Computed values

compound & symmetry & system & method & d$_{min}$(O-Re) [angstrom] & d(O–V_Re) with the vacancy at the nearest ideal Re site [angstrom] \\
\hline
rhenium & P6$_{3}$/mmc, #194 & one oxygen atom captured by a single vacancy, O adjacent to 3 Re & r²SCAN & 2.01 & 1.10 \\